DFT results

Formula, Space group, System, Theory, Result
ordered Zr₀.₅Hf₀.₅N, P4/mmm, "(110) facet, 11.3 Å thick film", revPBE, density of states within about 0.2 eV of the Fermi energy 0.318 states/eV per atom
CaHfIrZn, F4̄3m, -, DFT (PBEsol), density of states within about 0.2 eV of the Fermi energy 0.552 states/eV per atom; mean magnitude of the group velocity on the Fermi surface 5.489 10⁵ m/s
SrAg2, -, "(110) film, about 8 Å thick", DFT (r2SCAN), density of states within about 0.2 eV of the Fermi energy 0.479 states/eV per atom
IrPd3, P-3m1, "(10-10) surface, 4.7 Å film", rVV10, density of states within about 0.2 eV of the Fermi energy 1.385 states/eV per atom